DFT results

Zr₃SiO₈ (Amm2, no. 38) was studied in HSE06@PBE, where its calculated minimum direct band gap equals 5.396 eV.

Within PBEsol, BaSrBi6 (P4/mmm) is found to have a wavenumber of the lowest-lying optical phonon at the Brillouin zone centre (negative if imaginary) of 30.86 cm-1.

A 2D form of W₂Se₃Te (-1.5% in-plane uniaxial strain perpendicular to the shortest lattice vector) was studied in HSE06@PBE, where its calculated minimum direct band gap equals 1.995 eV.

Na₂CrOF₄ (Cmcm, no. 63) was studied in r²SCAN, where its net magnetic moment μ equals 0.25 μ_B/atom.

Within PET-OMat-S (machine-learned potential), MgOsO₃ (R-3, no. 148) is found to have an elastic stiffness constant C44 of 92.58 GPa, a Poisson's ratio from the Hill-averaged bulk and shear moduli of 0.341, a speed of sound (longitudinal, polycrystalline) of 5.656 km/s, a vt (polycrystal) of 2.776 km/s and a θD from elastic constants of 419.7 K.

GaAlP₂ (P-4m2, no. 115) was studied in SevenNet-l3i5 (machine-learned potential), where its volume per atom equals 20.8 Å^3/atom.

Within AM05, RhCuAl₂ (P4/mmm, no. 123) is found to have a mean density of states in a window of roughly ±0.2 eV centred on EF of 0.295 states/eV per atom and an average vF of 7.144 10⁵ m/s.

SnSi4Ge5 (I-4m2) was studied in PBEsol, where its volume per atom equals 22.5 Å^3/atom.

Within PBE+D3(BJ), HfZrSnS₆ (P3m1, no. 156) ((0001) plane strained biaxially by -2%) is found to have a lattice strain Δd/d0 of the (0001) planes of 0.952 %.

BaSnO₂Se (P4/mmm, no. 123) was studied in MACE-MPA-0 (machine-learned potential) (remark: without LO-TO splitting), where its highest optical phonon frequency at Γ equals 321 cm-1.

Within PBEsol, GaAlN₂ (Pmc2₁, no. 26) (remark: without LO-TO splitting) is found to have a highest optical phonon frequency at Γ of 713 cm-1.

Within PBEsol, Ge₃Si₁₃ (Cm, no. 8) ((001) plane strained biaxially by +1.6%) is found to have a reciprocal of the direction-averaged inverse hole effective mass of 0.182 m0.

Within PBEsol, TmCu2In (Fm-3m) is found to have a heat of formation of -0.25 eV per atom.

Pt₃PdSi₄ (Pm, no. 6) ((100) plane strained biaxially by +2.4%) was studied in PBEsol, where its mean density of states in a window of roughly ±0.2 eV centred on EF equals 0.258 states/eV per atom, its total energy per atom referenced to zero strain equals 15.25 meV/atom and its average in-plane normal stress (+ tensile, − compressive) equals 6.623 GPa.

Within PBEsol, tapiolite-(Mn) (MnTa₂O₆) (at the lattice parameters of MgTa₂O₆) (remark: doubtful) is found to have an electron effective mass of 0.88 m0.

Within PBE, Mn2Rh3Ga2As (Pbam) is found to have a heat of formation of -0.36 eV per atom.

Within PBE+D3(BJ), Mg₂PBr (R3m, no. 160) is found to have a heat of formation of -0.79 eV per atom.

Within MACE-MPA-0 (machine-learned potential), In₂GaAlAs₄ (Cm, no. 8) is found to have a volume per atom of 26.5 Å^3/atom.

Within PBEsol, KTiPCl (R3m, no. 160) (uniaxially strained by -3% along [0001]) is found to have a mean density of states in a window of roughly ±0.2 eV centred on EF of 0.487 states/eV per atom, an average vF of 0.953 10⁵ m/s, a spin polarisation in the vicinity of the Fermi level of 89.02 %, a highest spin moment of any atom of 0.683 μB, a total energy per atom referenced to zero strain of 4.449 meV/atom and a σ (uniaxial, tension positive) of -1.946 GPa.

Within PBE, Cs₂PdBr₄ (P4/mmm, no. 123) is found to have a volume per atom of 45.8 Å^3/atom.

Ga₃PAs₂ (I-4m2, no. 119) was studied in PET-OMat-S (machine-learned potential), where its heat of formation equals -0.35 eV per atom.

Within WC, PbSrZr₂O₆ (Amm2, no. 38) (remark: doubtful: it includes the strain energy of another functional's geometry) is found to have a total-energy difference E − E_Cmmm of 11.99 meV/atom.

ZnSiN₂ (P-6m2, no. 187) (under 6 GPa pressure) was studied in LDA, where its mean density of states in a window of roughly ±0.2 eV centred on EF equals 0.258 states/eV per atom and its average vF equals 5.592 10⁵ m/s.

Within LDA, L10 AuCu (P4/mmm, no. 123) is found to have a mean density of states in a window of roughly ±0.2 eV centred on EF of 0.306 states/eV per atom and an average vF of 10.74 10⁵ m/s.

Al₂AsSb (P3m1, no. 156) ((0001) plane strained biaxially by -2%) was studied in PBEsol (remark: without LO-TO splitting), where its highest optical phonon frequency at Γ equals 364 cm-1.

Within r²SCAN, Pb₃Hg₃STe₅ (Pmmm, no. 47) (at the lattice parameters of Pb₃Sn₃STe₅) is found to have an average nearest-neighbor distance of 3.139 angstrom and a ⟨d⟩ from the Hg site to its 6 NNs of 3.191 angstrom.

Within MEAM (force field), wurtzite AlN ((0001) plane strained biaxially by +3%) is found to have a total energy per atom referenced to zero strain of 17.37 meV/atom and an average in-plane normal stress (+ tensile, − compressive) of 8.063 GPa.

Within PBEsol, SnSi₅C₆ (Cm, no. 8) ((001) plane strained biaxially by -2.4%) is found to have a reciprocal of the direction-averaged inverse hole effective mass of 0.748 m0, a total energy per atom referenced to zero strain of 19.35 meV/atom and an average in-plane normal stress (+ tensile, − compressive) of -11.73 GPa.

Within PET-OMAD-S+D3(BJ) (machine-learned potential), a 2D form of BiSbSe₃ (biaxially strained in plane by +2.25%) (remark: without LO-TO splitting) is found to have a highest optical phonon frequency at Γ of 204 cm-1.

CsCl-type MgPd (uniaxially strained by +3% along [001]) was studied in AM05, where its calculated bandgap equals 0.00 eV.

Within PET-OMat-S+D3(BJ) (machine-learned potential), TiSi2O6 (C222) (at 3 GPa) is found to have a volume per atom of 15.4 Å^3/atom.

Within PBEsol, CdCrS₂ (R3m, no. 160) (at the lattice parameters of CdCrSe₂) is found to have a mean density of states in a window of roughly ±0.2 eV centred on EF of 0.629 states/eV per atom, an average vF of 2.315 10⁵ m/s, a spin polarisation in the vicinity of the Fermi level of 100 % and a highest spin moment of any atom of 3.619 μB.